First-principles data

MACE-MPA-0 (machine-learned potential) predicts that the (100) surface of ThCo2As2 (P4/nmm) (4.1 Å film) has a specific surface energy of 1.08 J m-2.
LDA gives a thin (11-20)-oriented layer of tantalum(III) nitride (about 7 Å thick, with Nb for the outermost Ta) a workfunction of 4.28 eV.
PBE+D3(BJ) predicts that a two-dimensional structure of ReSTe (R3m) (2 layers) has an electronic density of states near the Fermi level (within about 0.2 eV) of 0.827 states/eV per atom.
PBE gives the (0001) facet of alpha-quartz germanium(IV) oxide (5.8 Å film) an average nearest-neighbor distance of 1.712 Å, a geometric slab thickness excluding atomic radii of 5.104 Å and a min. internuclear distance of 1.640 Å.
PBEsol gives a thin (010)-oriented layer of indium monoiodide (about 12 Å thick) a unit-cell edge length a of 4.690 Å, a b-axis lattice constant of 4.744 Å, an average nearest-neighbor distance of 3.191 Å and a thickness excluding van der Waals radii of 9.875 Å.
r²SCAN+rVV10 predicts that Pb incorporated on the In sublattice in InGa2P3 (I-4m2) (1 in 5) has a calculated largest spacing between adjacent energy levels near the Fermi level of 0.956 eV and a calculated highest occupied to lowest unoccupied eigenvalue gap of 0.170 eV.
r²SCAN gives Ge incorporated on the B sublattice in calcite-type gallium orthoborate (1 in 8) a net spin magnetic moment per cell of 1 μB.
PET-OMat-S (machine-learned potential) predicts that a neutral Pb vacancy (site 1 of 2) in MgGePb2N4 (I-4) (32-atom cell, from the pure elements) has an E_f of 1.91 eV.
PBEsol predicts that a two-dimensional structure of HfSn2Te3S2Se has an electronic density of states near the Fermi level (within about 0.4 eV) of 0.249 states/eV per atom.
PBE gives Na2SbNbO6 (Fm-3m) a mean high-frequency relative permittivity of 4.581, a long-wavelength refractive index n∞ averaged over polarisation directions of 2.140 and a birefringence Δn (ne − no) of 0.000.
PET-MAD-S 1.6 (machine-learned potential) gives a neutral Cu interstitial in WMoSTe3 (P3m1) (24-atom cell, from the pure elements) (remark: doubtful: it includes the strain energy of another functional's geometry) an E_f of 1.20 eV.
r²SCAN predicts that the (10-10) surface of ZrTa2C3 (P-3m1) (5.5 Å film) has a workfunction of 4.58 eV.
PBEsol gives a neutral Al vacancy (site 4 of 5) in GaAl7N8 (Pmm2) (32-atom cell) a mean radial shift ⟨Δr⟩ of the defect's first neighbours (negative if inward) of 0.241 Å and a maximum displacement of a host atom from its unrelaxed position of 0.250 Å.
PBEsol gives the (100) facet of Au3In (Pmmn) (7.1 Å film) a workfunction of 4.87 eV.
PBE gives Ga10PN5As4 (Pm) a volume per atom of 17.1 A^3/atom.
PBE predicts that MoSi3C4 (P3m1) has a lowest q = 0 optical phonon frequency ν_opt (minus sign if imaginary) of 115.2 cm⁻¹.
PBE gives the (10-10) facet of La3ScIn2 (P-3m1) (14.4 Å film) a specific surface energy of 0.86 J m-2.
PBE gives N incorporated on the O sublattice in rutile-type silicon(IV) oxide (25% N) (remark: doubtful) a maximum site-projected spin moment of 0.299 μB.
PET-OMat-S (machine-learned potential) gives Hf2CN (R-3m) a formation enthalpy of -1.47 eV atom⁻¹.
r²SCAN gives SiC3 (P-4m2) a volume per atom of 8.0 A^3/atom.
LDA predicts that the (111) facet of antifluorite dipotassium selenide (12.9 Å film) has a calculated Eg (direct) of 2.135 eV.
HSE06@PBE predicts that SnSiC2 (P3m1) has a calculated Eg (direct) of 2.829 eV.
r²SCAN+rVV10 gives the (100) facet of CoAuSi2 (Pmn21) (3.5 Å film) an electronic density of states near the Fermi level (within about 0.2 eV) of 0.335 states/eV per atom.
PBEsol gives the (11-20) facet of ScTaC2 (R-3m) (7.9 Å film) a specific surface energy of 3.46 J m-2.